Simulation summary

| formula | space group | method | enthalpy of formation [eV/atom] |
|---|---|---|---|
| Cu4Hf3Si4 | Immm | DFT-r2SCAN | -0.5 |